First-principles data

Calculations on the reaction O-SiH2(NEt2)* + H2O2 → O-SiH2(OOH)* + HNEt2 (co-reactant's ligand exchange; following O-H* + SiH2(NEt2)2 → O-SiH2(NEt2)* + HNEt2; the grafted Si is bonded to one O of the surface) on α-cristobalite SiO2(101) with a single-silanol density of 4.9 nm⁻² (in-plane supercell area of 1.63 nm²) with r2SCAN+rVV10 (remark: not checked against measurements; other bonds change too) yield a reaction energy with reactants and products at infinite separation of -0.31 eV, a ΔE_rxn from separated reactants to products still adsorbed on the surface of -1.13 eV and an E_des of the gas-phase product of 0.82 eV. With rev-vdW-DF2, we obtain for an ordered monolayer of the thiol C12H26S (R-SH → RS* + ½ H2, R = dodecyl) on clean Pd(111) (3.81 molecules per square nanometre, with 1 in the computational cell) (remark: not checked against measurements; r2SCAN+rVV10's magnetism here may be an artefact) a SAM formation energy per molecule vs the unfunctionalized surface and gas-phase precursor (negative if exothermic) of -2.62 eV, an areal reaction energy ΔE/A (uncoated surface and gas as reference, ΔE < 0 favorable) of -10.0 eV/nm² and a work function of the bare surface of 5.59 eV. With rev-vdW-DF2, we obtain for the band of the skeletal bend at N bonded to two C and two Ru (mixed with the skeletal bend at Ru bonded to N and 9 Ru; the 3rd highest in wavenumber of 3 such; one mode per cell) at the reacting site before the step NMe2* → MeN=CH2* + H* (earlier: NMe2 is adsorbed alone) on clean Ru(0001) (in-plane cell area of 1.0 nm²) (remark: not checked against measurements) an IR intensity per cell with the field normal to the surface of 0.1 km/mol. With DD-r2SCAN, we obtain for a N-site vacancy in BN (boron nitride) (space group F-43m) (net spin moment: 1 μB for charge +2, 0 μB for charge +1) (remark: such values missed their lab check) a vertical emission energy for recombination of a conduction band electron with the defect in charge state +2 of 4.51 eV, a vertical excitation energy from the defect level to the CBM, initial charge state +1 of 6.66 eV and a vertical photoionisation energy for hole release from charge state +2 of 2.17 eV.